Simulation summary

the gas-phase dissociation InMe2(dmae) → InMe(dmae) + CH3 (dmae: 2-dimethylaminoethoxo) was studied in B2GP-PLYP-D3(BJ)//ωB97X-D3(BJ) (remark: not checked against measurements), where its BDE(0 K) equals 2.71 eV.

Within CCSD(T)//ωB97X-D3(BJ), the gas-phase dissociation YH(vinyl)2 → YH(vinyl) + C2H3 (remark: not checked against measurements) is found to have a BDE(0 K) of 3.58 eV.

the gas-phase dissociation CH2SH → H2CS + H (parent molecule: sulfanylmethyl radical) was studied in CCSD(T)//ωB97X-D3(BJ) (remark: not checked against measurements), where its BDE(0 K) equals 1.81 eV.

cleavage of the RhH2–Cl bond in gas-phase RhH2Cl was studied in ωB97M-V//ωB97X-D3(BJ) (remark: not checked against measurements; a species has a lower, rearranged form), where its BDE(0 K) equals 3.09 eV.

Within ωB97M-V//ωB97X-D3(BJ), the gas-phase dissociation InMe2(CH2Ph) → InMe(CH2Ph) + CH3 (remark: not checked against measurements) is found to have a BDE(0 K) of 2.69 eV.

Within B2GP-PLYP-D3(BJ)//ωB97X-D3(BJ), the gas-phase dissociation GeCl3(OPh) → GeCl2(OPh) + Cl (remark: not checked against measurements) is found to have a BDE(0 K) of 3.84 eV.

cleavage of the SnH2–H2O bond in gas-phase SnH2(OH2) was studied in r2SCAN-D4//ωB97X-D3(BJ) (remark: not checked against measurements), where its BDE(0 K) equals 0.55 eV.

the gas-phase dissociation ZnCp2 → ZnCp + Cp was studied in ωB97M-V//ωB97X-D3(BJ) (remark: not checked against measurements), where its BDE(0 K) equals 2.50 eV.

the gas-phase dissociation GeMe(NH2)2 → GeMe(NH2) + NH2 was studied in r2SCAN-D4//ωB97X-D3(BJ) (remark: not checked against measurements), where its BDE(0 K) equals 1.92 eV.

Within CCSD(T)//ωB97X-D3(BJ), cleavage of the CH2FCH2–H bond in gas-phase C2H5F (parent molecule: fluoroethane) (remark: not checked against measurements) is found to have a BDE(0 K) of 4.36 eV.

Within PBE0-D3(BJ)//ωB97X-D3(BJ), the gas-phase dissociation MoEtCl4 → MoCl4 + C2H5 (remark: not checked against measurements) is found to have a BDE(0 K) of 0.90 eV.

Within PBE0-D3(BJ)//ωB97X-D3(BJ), the gas-phase dissociation BH2(NHtBu) → BH2 + NHtBu (remark: not checked against measurements) is found to have a BDE(0 K) of 5.72 eV.

Within B2GP-PLYP-D3(BJ)//ωB97X-D3(BJ), the gas-phase dissociation GeCl3(OCH2CF3) → GeCl2(OCH2CF3) + Cl (remark: not checked against measurements) is found to have a BDE(0 K) of 3.79 eV.

the gas-phase dissociation SbH2Me → SbHMe + H was studied in PBE0-D3(BJ)//ωB97X-D3(BJ) (remark: not checked against measurements), where its BDE(0 K) equals 2.71 eV.

cleavage of the TaOBr–O bond in gas-phase TaO2Br was studied in r2SCAN-D4//ωB97X-D3(BJ) (remark: not checked against measurements; a ground state's spin is unsure), where its BDE(0 K) equals 7.05 eV.

Within B2GP-PLYP-D3(BJ)//ωB97X-D3(BJ), the gas-phase dissociation EtCpH → EtCp + H (parent molecule: 1-ethylcyclopentadiene) (remark: not checked against measurements) is found to have a BDE(0 K) of 3.36 eV.

Within r2SCAN-D4//ωB97X-D3(BJ), the reaction CH2FCH=CH2(g) → CHFCHCH2(g) + H(g) (parent molecule: 3-fluoropropene) (remark: not checked against measurements) is found to have a BDE(0 K) of 3.23 eV.

the gas-phase dissociation PO(OMe) → P(OMe) + O was studied in ωB97M-V//ωB97X-D3(BJ) (remark: not checked against measurements), where its BDE(0 K) equals 7.24 eV.

the gas-phase dissociation Si(O)Me2 → SiMe2 + O was studied in r2SCAN-D4//ωB97X-D3(BJ) (remark: not checked against measurements), where its BDE(0 K) equals 6.75 eV.

cleavage of the C2H3–H bond in gas-phase C2H4 (parent molecule: ethylene) was studied in B2GP-PLYP-D3(BJ)//ωB97X-D3(BJ) (remark: not checked against measurements), where its BDE(0 K) equals 4.64 eV.

Within PBE0-D3(BJ)//ωB97X-D3(BJ), the gas-phase dissociation RuCp2 → RuCp + Cp (remark: not checked against measurements) is found to have a BDE(0 K) of 5.85 eV.

cleavage of the SiFCl2–I bond in gas-phase SiFCl2I was studied in CCSD(T)//ωB97X-D3(BJ) (remark: not checked against measurements), where its BDE(0 K) equals 3.17 eV.

cleavage of the VCl3–SiH3 bond in gas-phase V(SiH3)Cl3 was studied in PBE0-D3(BJ)//ωB97X-D3(BJ) (remark: not checked against measurements), where its BDE(0 K) equals 1.34 eV.

the gas-phase dissociation GeMe2(vinyl) → GeMe(vinyl) + CH3 was studied in ωB97M-V//ωB97X-D3(BJ) (remark: not checked against measurements), where its BDE(0 K) equals 1.94 eV.

cleavage of the YCl2–H bond in gas-phase YHCl2 was studied in CCSD(T)//ωB97X-D3(BJ) (remark: not checked against measurements), where its BDE(0 K) equals 3.02 eV.

cleavage of the FeBr–O bond in gas-phase FeOBr was studied in CCSD(T)//ωB97X-D3(BJ) (remark: not checked against measurements; some of this molecule's thresholds have a large triples correction; a ground state's spin is unsure), where its BDE(0 K) equals 4.84 eV.

cleavage of the IrFCl–Cl bond in gas-phase IrFCl2 was studied in B2GP-PLYP-D3(BJ)//ωB97X-D3(BJ) (remark: not checked against measurements), where its BDE(0 K) equals 2.50 eV.

the gas-phase dissociation MgH(vinyl) → MgH + C2H3 was studied in r2SCAN-D4//ωB97X-D3(BJ) (remark: not checked against measurements), where its BDE(0 K) equals 2.76 eV.

Within B2GP-PLYP-D3(BJ)//ωB97X-D3(BJ), cleavage of the CoCl2–F bond in gas-phase CoFCl2 (remark: not checked against measurements) is found to have a BDE(0 K) of 2.62 eV.

the gas-phase dissociation MnCp(OH) → MnCp + OH was studied in ωB97M-V//ωB97X-D3(BJ) (remark: not checked against measurements), where its BDE(0 K) equals 4.26 eV.

the gas-phase dissociation (SiMe2OMe)2O → CH3OSi(CH3)2OSi(CH3)2OCH2 + H (parent molecule: 1,3-dimethoxytetramethyldisiloxane) was studied in PBE0-D3(BJ)//ωB97X-D3(BJ) (remark: not checked against measurements), where its BDE(0 K) equals 3.91 eV.

cleavage of the SiH(NSi2H6)–H bond in gas-phase SiH2(NSi2H6) was studied in PBE0-D3(BJ)//ωB97X-D3(BJ) (remark: not checked against measurements), where its BDE(0 K) equals 2.39 eV.